Computed values

crystal  system  theory  remark  distance from the La atom to its nearest neighbour, N (charge +2) [Å]  displacement of the La atom from the lattice site (charge +2) [Å]  distance from the La atom to its nearest neighbour, N (charge -2) [Å]  displacement of the La atom from the lattice site (charge -2) [Å]
hexagonal BN  La on the B site (La_{B})  r2SCAN+rVV10  this charge state isn't settled  2.35  1.39  2.30  1.28